Simulation summary

Formula  Space group  Functional  Voigt–Reuss–Hill shear modulus [GPa]  Aggregate Young's modulus Y (VRH) [GPa]  Elastic constant C11 [GPa]  Elastic constant C12 [GPa]  Elastic constant C13 [GPa]  Elastic constant C33 [GPa]
In2Ga3AlAs6  P3m1  SevenNet-l3i5 (machine-learned potential)  27.23  70.20  94.43  36.17  34.22  100.4